First-principles data

F6SnSr (space group #225), (001) slab, 8.7 Å film | HSE | theoretical minimum vertical band gap 7.702 eV
arsenopyrite-type AsFeTe, (010) slab, 6.0 Å film | v2-sregTM | theoretical minimum vertical band gap 0.194 eV